Simulation summary

With HSEsol, we obtain for cubic Tl24PbMg3Cl32 in #221 a net magnetic moment of 0.0 μB/atom.
With the study of doping limits (r2SCAN+rVV10, against HSE06's band edges), we obtain for rhombohedral ScInTe3 in #160 a p-type doping limit above the valence-band top of -0.26 eV and a n-type doping limit below the conduction-band bottom of 0.26 eV.
With HSE, we obtain for orthorhombic LiTmSiO4 in #62 (remark: 4f moments left out) a net magnetic moment of 0.0 μB/atom.
Calculations on Hf3SnO8 in P2 with r2SCAN+rVV10 yield a net magnetic moment of 0.0 μB/atom.
With r²SCAN, we obtain for neutral Va_{O} in monoclinic V12O29 in #12 a change of the net moment by a vacancy of 2.1 μB.
With HSE, we obtain for orthorhombic Mg2CdS3 in #43 a theoretical least direct gap of 3.57 eV and a theoretical band gap with spin-orbit coupling of 3.55 eV.
Calculations on neutral Vac_{O} in orthorhombic Cu9Ta16O48 in #69 (O-rich conditions) with r²SCAN yield a formation energy of 4.0 eV.
With r²SCAN, we obtain for the (230) surface of Sc3Se in Pnma a surface energy of 1.2 J/m2.
With r²SCAN, we obtain for the (110) surface plane of fcc lanthanum a surface energy of 0.8 J/m2.
With r2SCAN with spin-orbit coupling, we obtain for MgHgSn2As4 in I-4 a band gap with spin-orbit coupling in r2SCAN of 0.10 eV.
As measured, HfO2 (phase not stated) has a density of 10.108 g/cm³ (X-ray diffraction) and a cohesive energy of 7.815 eV per atom (heats of formation). Calculations on rutile hafnium oxide in #136 (spin-restricted) with r²SCAN yield a density of 9.27 g/cm³ and a cohesive energy of 7.78 eV/atom.
With r²SCAN, we obtain for tetragonal Ti8Si in #139 a formation energy of -0.2 eV/atom.